First-principles data

Fe₂CoGa (F-43m, #216), transition: Curie by r2SCAN linear response, Monte Carlo -> Curie temperature by linear response 1257 K
CoPd₂ (Immm, #71), transition: Curie by r2SCAN linear response, Monte Carlo -> Curie temperature by linear response 881 K